Calculated properties

crystal  system  method  remark  result
reaction of H₃O⁺(aq) with the SiCN model cluster Si(NH₂)₃-N(CH₃)SiH₃ that hydrolyzes the Si–N bond  with 3 extra explicit water molecules and 1 M etchant, via an associative route  ωB97M-V/SMD//B3LYP-D4  this method missed its lab check  Gibbs energy of the seventh transition state relative to the separated reactants (Si-N breaks, 25 °C) -56.4 kJ/mol; relative Gibbs energy of the post-reaction complex (25 °C, separated reactants as zero) -140.8 kJ mol⁻¹
aqueous Si–N cleavage of the Si(NHSiH₃)F₂-NHSiH₃ cluster model of SiN_x with water as the reactant and H₃PO₄ as the promoter  with 3 extra explicit water molecules and 1 M etchant, via an associative route  ωB97M-V/SMD//B3LYP-D4  this method missed its lab check  Gibbs energy of the seventh transition state relative to the separated reactants (H transfer, 25 °C) 28.2 kJ/mol; ΔG(INT7) vs. separated reactants (adduct, 25 °C) -0.5 kJ mol⁻¹; Gibbs energy of the eighth transition state relative to the separated reactants (Si-N breaks, 25 °C) 23.2 kJ/mol; relative Gibbs energy of the post-reaction complex (25 °C, separated reactants as zero) -36.8 kJ mol⁻¹